DFT results

| compound | space group | method | result |
|---|---|---|---|
| NbPd₆Au₅ intermetallic | Cmmm | r²SCAN | L* (CIELAB colour) 85; a* 0.00; yellowness (b*) 4; chroma C* 4 |
| PdO2 | Pnnm | r²SCAN | B/G 2.24; longitudinal sound velocity v_L 6.73 km s⁻¹; transverse speed of sound 3.56 km s⁻¹; average acoustic velocity 3.98 km s⁻¹; θ_D 542 K; minimum lattice thermal conductivity 1.6 W/(m K) |
| Rb₅LiO₂Se | P4/mmm | r²SCAN+rVV10 shifted to the HSE06 gap | refractive index for 589 nm light polarised normal to the c axis 1.87; RI at 589 nm (along c) 1.83 |
| YScAg6 | C2/m | r²SCAN | absorption cross section per particle volume (C_abs/V) for a small sphere immersed in water, 400 to 700 nm 25 μm²/μm³; absorption cross section per particle volume (C_abs/V) for a small sphere immersed in water, 700 to 1350 nm 6.3 μm²/μm³ |
| Li₃Sc₃SiS₈ | R3̄m | r²SCAN | m_h (∥ ab) 0.49 m₀; hole effective mass along [001] 5.6 m₀ |
| double perovskite Ba₂LuNbO₆ | - | r²SCAN | Bader volume averaged over Ba sites 22.6 Å3; Bader volume averaged over Lu sites 11.3 Å3; Bader volume averaged over Nb sites 8.8 Å3; Bader volume averaged over O sites 13.7 Å3 |
| barium lanthanum silicide (Ba₂La₃Si₇) | P6̄2m | r²SCAN | Im ε_inter at ħω = 0.5 eV 44; Im ε_inter at ħω = 0.75 eV 29; Im ε_inter at ħω = 1 eV 23; Im ε_inter at ħω = 1.25 eV 18; Im ε_inter at ħω = 1.5 eV 14; Im ε_inter at ħω = 2 eV 19 |
| lithium thallium strontium fluoride (LiTlSrF₆) | P312 | HSE06 | theoretical minimum direct band gap 5.78 eV; theoretical band gap with SOC 5.64 eV; theoretical smallest same-k valence-to-conduction gap with SOC 5.75 eV |
| bismuth rhodium iridium oxide (BiRhIrO₆) | P4₂nm | r²SCAN | D_calc 9.31 g/cm^3 |
| nickel germanide (Ni₇Ge) | Fm3̄m | r²SCAN | d_NN(Ni–Ge) 2.48 Å; Ni–Ni nearest-neighbor distance 2.48 Å |
| cesium rubidium potassium antimonide (CsRbKSb) | P3̄m1 | r²SCAN+rVV10 | average volume per atom 47.4 Å3/atom |
| lithium strontium cerium chloride (LiSrCeCl₆) | P3̄1c | r²SCAN+U | net magnetization 0.11 μB/atom |
| Y3Zn3Ga | Imm2 | r²SCAN | DOS at the Fermi level 0.75 per eV per atom |
| BaCa₃Zn₂ intermetallic | P4mm | r²SCAN | d_NN(Ca–Zn) 3.12 Å; d_NN(Ba–Zn) 3.46 Å |
| CaNi₄Bi₁₂ intermetallic | Im3̄ | r²SCAN+rVV10 | elastic stiffness constant C11 123 GPa; elastic stiffness constant C12 45.2 GPa; elastic stiffness constant C44 17.0 GPa |
| Rb₂UBrCl₆ | P1 | r²SCAN+U | effective mass of electrons along the crystallographic b axis 7.1 m₀ |